orthorhombic Hf0.5Zr0.5O2(100)/amorphous SiO2 stack, Zr atom (bonded to 6 O at 1.98 to 2.25 Å; 2.5 Å from the defect's centre; 6.5 Å into the orthorhombic Hf0.5Zr0.5O2 from the other interface) at an O vacancy (charge +2; 4.5 Å into the orthorhombic Hf0.5Zr0.5O2 from the interface) in a stack; PBEsol ΔSCF on HSE06 geometries (remark: atoms' shifts narrowly missed their lab check; one small model of the interface; the alloy is an ordered stand-in; includes a wider rearrangement of the stack); EB(Zr 3d, with defect) − EB(Zr 3d, same atom without defect) 0.15 eV; initial-state contribution to the Zr 3d core-level shift relative to the same atom without the defect 0.12 eV; final-state term of ΔEB(Zr 3d) relative to the same atom in the defect-free model 0.03 eV